Computed values

Compound & Space group & Case & Method & Remark & Result \\
\hline
PtTe & R-3m & -0.8% biaxial strain in the (0001) plane & HISS & - & near-Fermi-level density of states (DOS, window half-width ≈ 0.2 eV) 0.372 states/eV per atom; Fermi velocity averaged over the Fermi surface 9.714 10⁵ m/s \\
SrLaPd2As2 & P-3m1 & - & HSE06 & - & near-Fermi-level density of states (DOS, window half-width ≈ 0.2 eV) 0.213 states/eV per atom \\
Ta5Ru3 & P4/mmm & - & r²SCAN & doubtful: the average over energy may be far from the value at the Fermi level itself, and can even change the other way & near-Fermi-level density of states (DOS, window half-width ≈ 0.2 eV) 1.063 states/eV per atom \\
BaCdIn3 & I-4m2 & +2% uniaxial strain along [100] & r²SCAN & - & near-Fermi-level density of states (DOS, window half-width ≈ 0.2 eV) 0.346 states/eV per atom; energy difference ΔE with respect to the unstrained lattice 1.898 meV per atom; uniaxial stress (tension positive) 0.832 GPa \\
L11 PtCu & - & - & N12-SX & - & near-Fermi-level density of states (DOS, window half-width ≈ 0.2 eV) 0.266 states/eV per atom; Fermi velocity averaged over the Fermi surface 11.53 10⁵ m/s \\
ordered PbGe0.4Si0.6 & Imm2 & on the lattice of Sn5Ge2Si3 & rSCAN & - & near-Fermi-level density of states (DOS, window half-width ≈ 0.2 eV) 0.183 states/eV per atom \\
CoAuSn4 & P4/mmm & - & LAK & - & near-Fermi-level density of states (DOS, window half-width ≈ 0.2 eV) 0.500 states/eV per atom \\
La3FeBi & R3m & +1% biaxial strain in the (0001) plane & HSE12s+SOC & - & near-Fermi-level density of states (DOS, window half-width ≈ 0.2 eV) 0.670 states/eV per atom; energy difference ΔE with respect to the unstrained lattice 2.101 meV per atom; mean in-plane stress (negative in compression) 1.024 GPa \\
La2Cu2GeSi & P4mm & - & GGA-PBEsol & - & near-Fermi-level density of states (DOS, window half-width ≈ 0.2 eV) 0.643 states/eV per atom; polycrystalline shear modulus in the Voigt-Reuss-Hill approximation 35.85 GPa; Hill-averaged Young's modulus 91.07 GPa; elastic stiffness c11 121.3 GPa; elastic stiffness c12 25.73 GPa; elastic stiffness c13 48.43 GPa \\
YMn2Pb2 & I4/mmm & - & HSE06 & not the ground state & near-Fermi-level density of states (DOS, window half-width ≈ 0.2 eV) 0.379 states/eV per atom; spin polarization P close to the Fermi level 5.50 %; largest atomic spin magnetic moment 4.415 Bohr magnetons \\
CaLaIn4 & Imm2 & -3% uniaxial strain along [100] & HSE06 & - & near-Fermi-level density of states (DOS, window half-width ≈ 0.2 eV) 0.428 states/eV per atom; energy difference ΔE with respect to the unstrained lattice 5.595 meV per atom; uniaxial stress (tension positive) -2.225 GPa \\
Co2HfSi2 & I4/mmm & - & MS2 & - & near-Fermi-level density of states (DOS, window half-width ≈ 0.2 eV) 0.381 states/eV per atom \\
ordered Ge0.25Si0.75 & Cc & -1.5% uniaxial strain along [100] & GFN1-xTB (tight binding) & - & near-Fermi-level density of states (DOS, window half-width ≈ 0.2 eV) 0.106 states/eV per atom; energy difference ΔE with respect to the unstrained lattice 1.456 meV per atom; uniaxial stress (tension positive) -1.548 GPa \\
ZrSi2-type hafnium digermanide & - & - & HSE06 & - & near-Fermi-level density of states (DOS, window half-width ≈ 0.2 eV) 0.256 states/eV per atom \\
Zn3Ag3Al2 & P-62m & - & GGA-PBEsol & - & near-Fermi-level density of states (DOS, window half-width ≈ 0.2 eV) 0.351 states/eV per atom \\
Ta5Cu & Cmmm & - & GGA-PBEsol & - & near-Fermi-level density of states (DOS, window half-width ≈ 0.2 eV) 0.717 states/eV per atom; polycrystalline shear modulus in the Voigt-Reuss-Hill approximation 55.91 GPa; Hill-averaged Young's modulus 153.7 GPa; Poisson's ratio νH in the Hill approximation 0.374; longitudinal wave velocity of the polycrystalline aggregate 4.170 km s⁻¹; polycrystalline transverse sound velocity 1.871 km s⁻¹ \\
FeN2 & Pnnm & - & r²SCAN & doubtful: it relaxed to a cell whose proportions differ from the given one's by over 8% & near-Fermi-level density of states (DOS, window half-width ≈ 0.2 eV) 0.279 states/eV per atom; spin polarization P close to the Fermi level -41.51 %; largest atomic spin magnetic moment 2.015 Bohr magnetons \\
Sr2AgZn & Amm2 & - & rVV10 & - & near-Fermi-level density of states (DOS, window half-width ≈ 0.2 eV) 0.644 states/eV per atom; Fermi velocity averaged over the Fermi surface 4.388 10⁵ m/s \\
D019 MoCo3 & - & - & OFR2 & - & near-Fermi-level density of states (DOS, window half-width ≈ 0.2 eV) 0.718 states/eV per atom; spin polarization P close to the Fermi level 0.33 %; largest atomic spin magnetic moment 0.457 Bohr magnetons \\
HfV2C & Cmmm & - & GGA-PBEsol & - & near-Fermi-level density of states (DOS, window half-width ≈ 0.2 eV) 0.775 states/eV per atom; Fermi velocity averaged over the Fermi surface 2.627 10⁵ m/s; ħω_p (directional average) 3.851 eV; directionally averaged resistivity–mean free path product 11.66 10⁻¹⁶ Ω m² \\
SrCu3Zn2 & P6/mmm & on the lattice of SrRh3Zn2 & r²SCAN & - & near-Fermi-level density of states (DOS, window half-width ≈ 0.2 eV) 0.330 states/eV per atom; ħω_p (directional average) 6.623 eV; ab-plane unscreened plasma frequency 5.426 eV; c-axis Drude plasma frequency 8.528 eV; directionally averaged resistivity–mean free path product 11.25 10⁻¹⁶ Ω m²; in-plane ρ0 × λ (⊥ c) 15.52 10⁻¹⁶ Ω m² \\
InGa2 & R-3m & - & r2SCAN+SOC & - & near-Fermi-level density of states (DOS, window half-width ≈ 0.2 eV) 0.347 states/eV per atom; Fermi velocity averaged over the Fermi surface 11.39 10⁵ m/s \\
Pt3IrSi2 & P-4m2 & - & LDA & - & near-Fermi-level density of states (DOS, window half-width ≈ 0.2 eV) 0.149 states/eV per atom \\
Lu2ZrRh & P4/mmm & - & GGA-PBEsol & - & near-Fermi-level density of states (DOS, window half-width ≈ 0.2 eV) 1.043 states/eV per atom; Fermi velocity averaged over the Fermi surface 2.901 10⁵ m/s; polycrystalline shear modulus in the Voigt-Reuss-Hill approximation 36.38 GPa; Hill-averaged Young's modulus 96.01 GPa; elastic stiffness c11 132.0 GPa; elastic stiffness c12 84.17 GPa \\